Calculated properties

* monoclinic Ta2Se5 (C2/c): r²SCAN0 (remark: doubtful) theoretical band gap 1.05 eV
* In6GaP2Sb5 (R3m): r²SCAN theoretical band gap 0.00 eV